Simulation summary

SrMg11Cu (space group #12) / r²SCAN / dNN(Mg–Cu) 2.81 Å / minimum Mg–Mg interatomic distance 2.87 Å / dNN(Sr–Mg) 3.62 Å
Li2LaIrH8 (space group P-3) / r²SCAN / dNN(Ir–H) 1.66 Å / dNN(Li–H) 2.09 Å / dNN(La–H) 2.55 Å
CoZn4 (space group #139) / r²SCAN / dNN(Co–Zn) 2.51 Å / minimum Zn–Zn interatomic distance 2.62 Å
Ba3AuGa (space group Fmmm) / r²SCAN / minimum Ga–Ga interatomic distance 2.55 Å / dNN(Ba–Au) 3.29 Å / minimum Ba–Ba interatomic distance 3.52 Å
ordered Sr0.5Ca0.5B6 (space group #225) / r²SCAN / minimum B–B interatomic distance 1.69 Å / dNN(Ca–B) 3.06 Å / dNN(Sr–B) 3.06 Å
Ag5In4 (space group #2) / r²SCAN / dNN(Ag–In) 2.87 Å
francium bromide (space group #225) / r2SCAN+rVV10 / dNN(Fr–Br) 3.68 Å
RbPuO4 (space group #14) / r2SCAN+U / dNN(Pu–O) 1.80 Å / dNN(Rb–O) 2.86 Å
Co4AlS8 (space group #216) / r²SCAN / dNN(Co–S) 2.21 Å / dNN(Al–S) 2.26 Å
Mn5AuS8 (space group #216) / r²SCAN / dNN(Mn–S) 2.37 Å / dNN(Au–S) 2.42 Å
EuAlTeO6 (space group #149) / r²SCAN / dNN(Al–O) 1.91 Å / dNN(Te–O) 1.92 Å / dNN(Eu–O) 2.36 Å
RbYPuCl6 (space group #163) / r2SCAN+rVV10 / dNN(Y–Cl) 2.65 Å / dNN(Pu–Cl) 2.84 Å / dNN(Rb–Cl) 3.23 Å